First-principles data

HSE06 predicts that Sr2InTaO6 (Fm-3m) (remark: without LO-TO splitting) has a top zone-centre optical mode of 887 cm^-1.